Simulation summary

According to r2SCAN+D3(BJ)-ATM, monoclinic CsKCd2As2 (No. 12) has a theoretical band-gap energy of 0.3 eV.